{"compound": "trigonal manganese nickel arsenide MnNiAs2", "space_group": "P-3m1", "system": "transition: Néel", "method": "PBE linear response, mean field", "Néel temperature in the mean-field approximation (linear response) [K]": 622}
{"compound": "Rb2CrSe2", "space_group": "Ibam", "system": "transition: Néel", "method": "r2SCAN linear response, mean field", "Néel temperature in the mean-field approximation (linear response) [K]": 610}
{"compound": "rhombohedral aluminum chromium oxide AlCrO3", "space_group": "R-3", "system": "transition: Néel", "method": "r2SCAN linear response, mean field", "Néel temperature in the mean-field approximation (linear response) [K]": 430}